Computed values

formula & space group & case & functional & remark & result \\
\hline
kesterite Cu2ZnSnS4 & - & -2.25% strain along [001], no Poisson relaxation & PBE & - & energy relative to the unstrained cell 2.991 meV/atom; uniaxial stress, positive in tension -2.109 GPa \\
ordered AuBr0.5I0.5 & #38 & -1% biaxial strain parallel to (010) & PBE+D3 & doubtful: it includes the strain energy of another functional's geometry & energy relative to the unstrained cell 2.236 meV/atom \\
Hf3Co2Si3 & Cmcm & +2% biaxial strain in the (001) plane, other dimensions held & PBE & doubtful & energy relative to the unstrained cell 14.87 meV/atom \\
ordered Ba0.5Sr0.5Zr0.5Ti0.5O3 & #25 & under uniaxial strain of -2.4% in the [001] direction & rigid-ion Morse (force field) & doubtful & energy relative to the unstrained cell 6.615 meV/atom; uniaxial stress, positive in tension -6.588 GPa \\